Calculated properties

PBE run on monoclinic FeGeNiSi (P2_1, monoclinic) finished: computed band gap = 0.00 eV
PBE run on HfZrMo4N6 (P3m1), +0.8% biaxial strain in the (0001) plane finished: lattice constant a = 2.952 Å, lattice constant c = 17.27 Å, density = 9.398 g/cm³, mean distance to the nearest neighbour = 2.213 Å, shortest distance from Mo to its first shell of neighbours = 2.187 Å, longest distance from Mo to its first shell of neighbours = 2.222 Å
PBE run on Hg2Nb2O7 pyrochlore finished: volume = 13.3 Å³/atom
r²SCAN run on rhombohedral Lu2Se3 (R-3c, rhombohedral) finished: volume = 27.1 Å³/atom